{"formula": "Rb2GdIrO6", "sg": "Fm-3m", "case": "193Ir Mössbauer spectrum", "xc": "DFT (r2SCAN)", "Mössbauer quadrupole splitting of iridium [mm/s]": -0.56, "Ir-site Vzz [×10²¹ V/m²]": -3.61, "ηQ(Ir)": 0.00}
{"formula": "Sr8PdPtAu2", "sg": "P2/m", "case": "197Au Mössbauer spectrum", "xc": "DFT (r2SCAN)", "Mössbauer quadrupole splitting of gold [mm/s]": -0.36, "Au-site Vzz [×10²¹ V/m²]": -3.26, "ηQ(Au)": 0.50}
{"formula": "InZn2Au2", "sg": "No. 139", "case": "197Au Mössbauer parameters", "xc": "DFT (r2SCAN)", "Mössbauer quadrupole splitting of gold [mm/s]": -2.91, "Au-site Vzz [×10²¹ V/m²]": -27.5, "ηQ(Au)": 0.00}
{"formula": "Sc3Au2In3", "sg": "P-62m", "case": "197Au Mössbauer spectrum", "xc": "DFT (r2SCAN)", "Mössbauer quadrupole splitting of gold [mm/s]": 0.78, "Au-site Vzz [×10²¹ V/m²]": 7.37, "ηQ(Au)": 0.00}
{"formula": "AuCuO2", "sg": "No. 98", "case": "197Au Mössbauer parameters", "xc": "DFT (r2SCAN)", "Mössbauer quadrupole splitting of gold [mm/s]": 2.78, "Au-site Vzz [×10²¹ V/m²]": 25.6, "ηQ(Au)": 0.40}
{"formula": "AuPt2Pd", "sg": "No. 166", "case": "197Au Mössbauer parameters", "xc": "DFT (r2SCAN)", "Mössbauer quadrupole splitting of gold [mm/s]": -0.02, "Au-site Vzz [×10²¹ V/m²]": -0.148, "ηQ(Au)": 0.00}
{"formula": "IrZr3", "sg": "No. 63", "case": "193Ir Mössbauer parameters", "xc": "DFT (r2SCAN)", "Mössbauer quadrupole splitting of iridium [mm/s]": 5.54, "Ir-site Vzz [×10²¹ V/m²]": 35.9, "ηQ(Ir)": 0.08}
{"formula": "EuAuCd", "sg": "Pnma", "case": "197Au Mössbauer spectrum", "xc": "DFT (r2SCAN)", "Mössbauer quadrupole splitting of gold [mm/s]": 2.46, "Au-site Vzz [×10²¹ V/m²]": 21.4, "ηQ(Au)": 0.74}
{"formula": "Li4IrTcO6", "sg": "C2", "case": "193Ir Mössbauer spectrum", "xc": "DFT (r2SCAN)", "Mössbauer quadrupole splitting of iridium [mm/s]": -4.15, "Ir-site Vzz [×10²¹ V/m²]": -26.7, "ηQ(Ir)": 0.22}
{"formula": "ZnIr2Sc", "sg": "No. 123", "case": "193Ir Mössbauer parameters", "xc": "DFT (r2SCAN)", "Mössbauer quadrupole splitting of iridium [mm/s]": -0.51, "Ir-site Vzz [×10²¹ V/m²]": -3.32, "ηQ(Ir)": 0.00}
{"formula": "Ga2AuMg6", "sg": "No. 71", "case": "197Au Mössbauer parameters", "xc": "DFT (r2SCAN)", "Mössbauer quadrupole splitting of gold [mm/s]": 0.59, "Au-site Vzz [×10²¹ V/m²]": 5.45, "ηQ(Au)": 0.30}
{"formula": "Ir2Mg2Ge", "sg": "No. 127", "case": "193Ir Mössbauer parameters", "xc": "DFT (r2SCAN)", "Mössbauer quadrupole splitting of iridium [mm/s]": -2.08, "Ir-site Vzz [×10²¹ V/m²]": -13.5, "ηQ(Ir)": 0.04}
{"formula": "LaPd5Au2", "sg": "I4/mmm", "case": "197Au Mössbauer spectrum", "xc": "DFT (r2SCAN)", "Mössbauer quadrupole splitting of gold [mm/s]": -0.04, "Au-site Vzz [×10²¹ V/m²]": -0.37, "ηQ(Au)": 0.00}
{"formula": "IrNiSrAs2", "sg": "No. 119", "case": "193Ir Mössbauer parameters", "xc": "DFT (r2SCAN)", "Mössbauer quadrupole splitting of iridium [mm/s]": 0.49, "Ir-site Vzz [×10²¹ V/m²]": 3.21, "ηQ(Ir)": 0.00}
{"formula": "AuCs4HCl2", "sg": "No. 10", "case": "197Au Mössbauer parameters", "xc": "r²SCAN+rVV10", "Mössbauer quadrupole splitting of gold [mm/s]": 0.11, "Au-site Vzz [×10²¹ V/m²]": 1.01, "ηQ(Au)": 0.02}
{"formula": "Ga2IrNiCa", "sg": "No. 119", "case": "193Ir Mössbauer parameters", "xc": "DFT (r2SCAN)", "Mössbauer quadrupole splitting of iridium [mm/s]": 0.43, "Ir-site Vzz [×10²¹ V/m²]": 2.80, "ηQ(Ir)": 0.00}